DFT results

1. polar orthorhombic HfO₂ (space group Pca2₁), C_O, charge -1, spin 1/2, on the O site with 4 Hf at a mean 2.18 Å, about C1 symmetry, nucleus: Hf with 6 O at 2.04 to 2.28 Å and 1 C at 2.19 Å, 2.19 Å from the atom with the most spin: r²SCAN on HSE06 geometries (remark: the electron may be partly the host's own; the isotropic part lacks core polarization) A_iso(¹⁷⁷Hf) 55.7 MHz, dipolar ¹⁷⁷Hf hyperfine coupling constant T (A∥ = a_iso + 2T) 7.18 MHz